{"formula": "ordered GeS1.5Te0.5", "sg": "Pm, #6", "case": "using the Hf2S3Te cell parameters", "xc": "optB88-vdW", "calculated band gap Eg [eV]": 0.00}
{"formula": "CsNO3", "sg": "Pmmn, #59", "case": "biaxially strained by +2% in the (100) plane, cell otherwise fixed", "xc": "r2SCAN0", "calculated band gap Eg [eV]": 6.34}
{"formula": "Sn4F4I3Br", "sg": "Cm, #8", "xc": "rVV10", "calculated band gap Eg [eV]": 1.66}
{"formula": "Hf3Co2In3", "sg": "P-62m, #189", "xc": "HSE06", "calculated band gap Eg [eV]": 0.00}
{"formula": "body-centered cubic Na", "case": "-1.5% biaxial strain parallel to (111)", "xc": "HSE06", "calculated band gap Eg [eV]": 0.00, "experiment": "unstrained Na (bcc, Im-3m): band gap = 0 eV (a metal, no gap)"}
{"formula": "BaCu2Ni", "sg": "R3m, #160", "case": "using the BaIr2Ni cell parameters", "xc": "HSEsol", "calculated band gap Eg [eV]": 0.00}
{"formula": "Ir4Pd", "sg": "I4/m, #87", "xc": "HSE06", "calculated band gap Eg [eV]": 0.00}
{"formula": "TiZr3N4", "sg": "Pmmm", "xc": "PBEsol", "calculated band gap Eg [eV]": 0.00}